ReSSe₃W, 2D form, in-plane ε_xx = ε_yy = +1.5% by r²SCAN (remark: doubtful) -> electron work function 4.26 eV
S₄VW, 2D form, in-plane ε_xx = ε_yy = +0.8% by r²SCAN -> electron work function 6.03 eV
LaTe₆Y, 2D form, in-plane ε_xx = ε_yy = +0.75% by GGA-PBEsol -> electron work function 4.99 eV
niobium diselenide, 2D form by r²SCAN -> electron work function 5.01 eV
TaAsBr, sheet by r²SCAN (remark: doubtful) -> electron work function 4.04 eV
AuGaSeTe, 2D form by GGA-PBEsol (remark: doubtful) -> electron work function 5.21 eV
S₄Se₃Si₂Sn₂Te, 2D form by GGA-PBE (remark: doubtful) -> electron work function 5.17 eV
SrTe₆Zr, 2D form, in-plane ε_xx = ε_yy = +1.5% by AM05 (remark: doubtful) -> electron work function 4.58 eV
C, sheet by LDA (remark: doubtful) -> electron work function 4.49 eV
NbMoS4, sheet by LDA -> electron work function 6.31 eV
TiSSe, sheet by GGA-PBEsol -> electron work function 5.45 eV
Re3S4Se2, sheet by revPBE (remark: doubtful) -> electron work function 3.94 eV
titanium diselenide, 2D form by WC (remark: doubtful) -> electron work function 5.45 eV
HfSe₂SnTe₂, 2D form by HSEsol (remark: doubtful: this k-mesh is coarse for a metal) -> electron work function 5.74 eV
NbS₂Se₂W, 2D form by r²SCAN+rVV10 -> electron work function 5.82 eV
V2O2ClBr, sheet, +1.6% biaxial strain in its plane by GGA-PBE (remark: doubtful) -> electron work function 5.12 eV
GeSb₂Se₄, 2D form, uniaxially strained in-plane by +2%, normal to a shortest lattice vector by rev-vdW-DF2 (remark: doubtful) -> electron work function 5.10 eV
TaS2, sheet by GGA-PBEsol -> electron work function 5.10 eV
NbS₂Se₂Ta, 2D form, in-plane ε_xx = ε_yy = -0.8% by AM05 -> electron work function 4.91 eV
GePbTe₂Tl₂, 2D form by GGA-PBE (remark: doubtful) -> electron work function 5.18 eV
HfVSe4, sheet, +1% uniaxial strain along a shortest lattice vector by GGA-PBE -> electron work function 5.34 eV
tantalum diselenide, 2D form by GGA-PBE -> electron work function 5.37 eV
Ge₃S₅Te, 2D form, cell parameters taken from Hf₃S₅Te by PBE+SOC (remark: doubtful) -> electron work function 5.53 eV
HfSe₄Ta, 2D form, in-plane ε_xx = ε_yy = -1.5% by GGA-PBE -> electron work function 4.80 eV
CuAlAsI, sheet, +1.2% biaxial strain in its plane by SCAN (remark: doubtful) -> electron work function 4.38 eV
GeS₄Sb₂, 2D form, cell parameters taken from GeSb₂Se₄ by rev-vdW-DF2 (remark: doubtful) -> electron work function 6.37 eV
WPtS4, sheet by GGA-PBE (remark: doubtful) -> electron work function 4.78 eV
Nb₂PdS₆, 2D form, in-plane ε_xx = ε_yy = +3.6% by GGA-PBEsol -> electron work function 5.86 eV
MoO₄Ta, 2D form, in-plane ε_xx = ε_yy = +1.5% by RPBE -> electron work function 7.40 eV
Re₂S₄Se₂V, 2D form, in-plane ε_xx = ε_yy = +1% by GGA-PBEsol (remark: doubtful) -> electron work function 4.10 eV
vanadium disulfide, 2D form, cell parameters taken from VSe₂ by r²SCAN -> electron work function 6.11 eV
gallium(III) telluride, 2D form, cell parameters taken from In₂Te₃ by GGA-PBEsol -> electron work function 5.35 eV